Crystal & Method & Remark & Result \\
\hline
nickel (111) bonded to rock salt-type lithium fluoride (001) & r²SCAN+rVV10 & - & interfacial spacing d 2.60 Å \\
lanthanum oxyfluoride (001) [P4/nmm] on top of molybdenum mononitride (10$\bar{1}$0) [P6$_3$mc] & r²SCAN+rVV10 & this method missed its lab check & out-of-plane optical permittivity ε$_∞$,⊥ of the film 3.15 \\